Calculated properties

crystal & symmetry & method & remark & theoretical VBM–CBM gap [eV] \\
\hline
Ti4MoSe4 & I4/m & hybrid DFT (HSE06) & - & 0.00 \\
orthorhombic Ta$_2$Ni$_3$Ir$_3$ & No. 47 & DFT (r2SCAN) & - & 0.00 \\
tetragonal Ag$_2$Co$_2$F$_7$ & No. 141 & hybrid DFT (HSE06) & - & 0.00 \\
orthorhombic BaLaAuO$_3$ & No. 63 & hybrid DFT (HSE06) & - & 3.52 \\
hexagonal MgAuAs & No. 194 & hybrid DFT (HSE06) & - & 0.00 \\
monoclinic CaTa$_2$O(P$_4$O$_{13}$)(P$_2$O$_7$) & No. 12 & hybrid DFT (HSE06) & - & 4.85 \\
monoclinic FrAuCl$_4$ & No. 15 & hybrid DFT (HSE06) & - & 3.03 \\
Fr2NaGaCl6 & Fm-3m & hybrid DFT (HSE06) & - & 4.23 \\
cubic Ca$_3$CdF$_8$ & No. 221 & hybrid DFT (HSE06) & - & 7.32 \\
tetragonal Ba$_2$Pd$_4$BiAs$_3$ & No. 115 & hybrid DFT (HSE06) & - & 0.00 \\
monoclinic Tl$_3$BiSc$_2$Se$_6$ & No. 12 & r²SCAN+rVV10 & - & 0.63 \\
LiPrTiO4 & P4/nmm & hybrid DFT (HSE06) & 4f levels left out & 4.05 \\
Sc3ZrO & Cm & DFT (r2SCAN) & - & 0.00 \\
monoclinic Rb$_2$Pd$_2$NpSe$_4$ & No. 12 & hybrid DFT (HSE06) & - & 0.00 \\
thallium uranium bromide (Tl3UBr6) & P2_1/c & r²SCAN+U & - & 1.95 \\
rhombohedral RbSmTe$_2$ & No. 166 & GW (G0W0 from r²SCAN) & 4f levels left out & 2.62 \\
hexagonal Ti$_3$AsN$_2$ & No. 194 & DFT (r2SCAN) & - & 0.00 \\
monoclinic CuS$_2$BrO$_8$ & No. 12 & hybrid DFT (HSE06) & - & 0.95 \\
orthorhombic Sr$_2$GeS$_4$ & No. 62 & hybrid DFT (HSE06) & - & 3.31 \\
cubic Fr$_2$RbScF$_6$ & No. 225 & hybrid DFT (HSE06) & - & 8.37 \\
trigonal RbTbMo$_2$O$_8$ & No. 164 & hybrid DFT (HSE06) & 4f levels left out & 5.55 \\
triclinic InPuSn$_2$Cl$_8$ & No. 2 & hybrid DFT (HSE06) & - & 2.83 \\
SrAuBi & P-6m2 & hybrid DFT (HSE06) & - & 0.00 \\
monoclinic CsTlFeBr$_4$ & No. 11 & r²SCAN+U+rVV10 & - & 2.85 \\